At the full matrix elements in PBEsol, on HSE06's bands level, Mg3ZnSe4 (P-43m) (carriers: holes) shows a hole mobility from full matrix elements of 21 cm²/(V s).